When the reaction Mo(PhEt)2* → Mo(PhEt)* + PhEt* on Mo(321) precovered with 7.8 H per nm² (1.67 nm² cell, PhEt: ethylbenzene) is calculated with rev-vdW-DF2 (remark: this method missed its lab check on clean surfaces' barriers; any barrier to entering the layer is left out; DFT didn't follow the whole path), the transition-state energy relative to the gas-phase reactant is -4.53 eV.
When an O atom (bonded to 1 In and 2 Ga; 2.56 Å from the defect) at interstitial H (charge -1; as H on metal; nearest metals Ga at 1.8 Å, In at 2.1 Å, In at 2.3 Å, In at 3.0 Å and Ga at 3.3 Å) in amorphous In-Ga-O with In:Ga = 1:1 is calculated with HSE06 on r2SCAN geometries (remark: such values missed their lab check; a learned potential made the glass; usually not the lowest form at this charge), the nuclear quadrupole coupling constant C_Q of ¹⁷O is 4.34 MHz.